Computed values

## lanthanum silicon aluminum oxynitride glass (Si/(La+Si+Al) = 0.36, Al/(La+Si+Al) = 0.05, N/(N+O) = 0.21)
r2SCAN+rVV10 results
remark: a learned potential made the glass; this method failed its lab check; its conductivities tend to be low
harmonic (Allen-Feldman) thermal conductivity at 600 K: 0.751 W/(m·K)